{"compound": "InGaZnO4 in the amorphous phase", "system": "O atom (bonded to 1 Ga and 3 Zn; 2.66 Å from the defect) at an O vacancy (charge 0; the missing O was bonded to 2 In and 2 Zn; nearest metals In at 1.4 Å, Zn at 1.8 Å, In at 2.4 Å, Zn at 2.8 Å and In at 3.8 Å)", "method": "LAK on r2SCAN geometries", "remark": "such values missed their lab check; a learned potential made the glass", "nuclear quadrupole coupling constant C_Q of ¹⁷O [MHz]": -2.66}